Computed values

PBE0-D3(BJ) gives the gas-phase reaction Zr(SMe)4 → Zr(SMe)3 + SMe a Zr-S bond distance to the departing ligand in the reactant complex of 2.428 Å, a total Wiberg-Mayer bond index to the leaving ligand of 1.07, an inverse compliance constant of the breaking bond of 188 N/m, a q_Bader(LG), reactant (LG = leaving group) of -0.53 e and a non-ZPE-corrected dissociation energy to fragments in their unrelaxed geometries of 395 kJ/mol.